| Crystal | Symmetry | Theory | Te-site bond length averaged over the 3 nearest neighbours [Å] |
|---|---|---|---|
| HgSb2Te2Cl2 | C2/m | DFT-r2SCAN | 2.936 |
| ZrSnPtTe6 | Cm | r²SCAN+D3(BJ) | 2.856 |